Calculated properties

PET-MAD-S 1.6 (machine-learned potential) gives trigonal Sr-Mg-Ag-Zn compound SrMgAg2Zn2 [P-3m1] (remark: without LO-TO splitting) a highest phonon wavenumber at q = 0 (without LO–TO splitting) of 211 cm⁻¹.
SOGGA predicts that triclinic Ti-Ta-Nb compound Ti2TaNb3(010) [P-1] (16.0 Å thick) has a theoretical band gap of 0.00 eV.
mBEEF gives Ag substituting for In (Ag_In) in trigonal Mg-Pt-In compound Mg6PtIn2 [P31m] (site fraction 1/12) an average DOS within approximately ±0.4 eV of the Fermi level of 0.345 states/eV per atom.
r2SCAN gives monoclinic Ga3Al3P4As2 [Cm] a unit-cell edge length a of 14.53 Å, a unit-cell parameter b of 3.903 Å and a unit cell dimension c of 9.324 Å.
HSEsol gives hexagonal Ti-Pt-Ga compound TiPtGa [P6_3/mmc] a theoretical band gap of 0.00 eV.
PBEsol gives a (100) film of Ti-Pd-Al compound Ti3PdAl2 (film thickness ca. 10 Å, Miller indices {110} in the underlying tetragonal lattice, In substitution at the outermost Al positions) a net magnetization of 0.14 Bohr magnetons per atom.
HSE06 predicts that rhombohedral Ga5P2Sb3(11-20) [R3m] (4.1 Å thick) has an electron affinity χ of 3.55 eV.
HSE06 gives Cr substituting for In (Cr_In) (6-fold site) in tetragonal In3S4 (indium sulfide) [I4_1/amd] (site fraction 1/12) a M_tot per cell of 3.711 Bohr magnetons and a largest atomic spin magnetic moment of 3.201 Bohr magnetons.
HSEsol gives neutral antisite Hf on the Ta sublattice (Hf_Ta) (site 5 of 5) in monoclinic HfTa7C8 (hafnium tantalum carbide) [P2/m] (periodic cell with 32 atoms) an average DOS within approximately ±0.4 eV of the Fermi level of 0.246 states/eV per atom.
HISS gives tetragonal Fr2HgF2Cl2(100) [I4/mmm] (9.9 Å thick) an ionization potential of 6.99 eV.
HSE06 predicts that a neutral vacant In site (Va_In) in hexagonal Ti4InSbN2 [P-6m2] (periodic cell with 32 atoms) has an average DOS within approximately ±0.4 eV of the Fermi level of 0.461 states/eV per atom.
PET-OMat-S (machine-learned potential) predicts that erbium substituting for lead in PbSe<sub>2</sub> [I4/mcm, no. 140] (1/8 substitution) has a substitutional energy of -2.87 eV.